Zn2MgO3 in C2/m, monoclinic by SevenNet-l3i5 (machine-learned potential) -> enthalpy of formation -1.77 eV per atom
SnSi2O6 in C2, neutral O vacancy (site 2 of 3), 36-atom cell, from the pure elements by PBE+D3 -> defect formation enthalpy ΔHf 5.05 eV
TaHf3C4 in P-43m, cubic by DFT-PBEsol -> compression modulus 185 GPa
NbTaHfC3 in Imm2, orthorhombic, neutral V_{Ta} defect, supercell size: 30 atoms, reference: pure elements by DFT-PBEsol -> defect formation enthalpy ΔHf 5.96 eV
In2SeS in P-3m1, sheet, 3 layers by HSE06@PBE -> computed smallest direct gap 1.652 eV
β-indium(II) selenide, neutral V_{Se} defect, supercell of 32 atoms, under indium-rich conditions by PBE+D3 (remark: doubtful: it includes the strain energy of another functional's geometry) -> defect formation enthalpy ΔHf 1.21 eV
NiPdGe in P4/nmm, tetragonal, neutral Ni_{Pd} defect, supercell size: 24 atoms by DFT-PBEsol -> near-Fermi-level density of states (DOS, window half-width ≈ 0.4 eV) 0.228 states/eV per atom
CdCl2-type CoCl2 in R-3m, sheet, 4 layers by hybrid DFT (HSE06) -> maximum local spin moment 2.689 Bohr magnetons
zinc-blende gallium mononitride, (110) slab, film thickness 4.8 Å by Tersoff (force field) -> E_surf 2.15 J/m^2
Cu3AuOS in R3m, rhombohedral, (11-20) slab, film thickness 9.8 Å by optB88-vdW -> electron affinity (EA) 4.67 eV
Hf3Zr2N5 in Immm by DFT-PBEsol -> near-Fermi-level density of states (DOS, window half-width ≈ 0.4 eV) 0.301 states/eV per atom
NiPt5Ge3Si in Amm2, orthorhombic by MACE-MPA-0 (machine-learned potential) -> mean atomic volume 15.7 Å^3/atom